compound	case	functional	remark	result
amorphous InGaZnO_x (In/Ga/Zn molar ratio 1/3/6)	Zn atom (neighbours O at 1.87, 2.00, 2.12, 2.18 and 2.33 Å; nearest metal Zn at 2.88 Å; 2.84 Å from the defect) at interstitial H (charge 0; as H on metal; nearest metals Zn at 1.7 Å, Zn at 1.7 Å, Ga at 2.8 Å, Zn at 2.8 Å and Zn at 3.1 Å)	HSE06 on r2SCAN geometries	a learned potential made the glass; the structure isn't a minimum in HSE06; this form is never the stable one in HSE06	net s spin on the atom (in its PAW sphere) -0.001 electrons; net p spin on the atom (in its PAW sphere) -0.001 electrons; net d spin on the atom (in its PAW sphere) 0.000 electrons
the gas-phase dissociative electron attachment e⁻ + PF5 → PF4 + F⁻	-	ωB97M-V//ωB97X-D3(BJ)	not checked against measurements	thermochemical threshold energy at 0 K 2.23 eV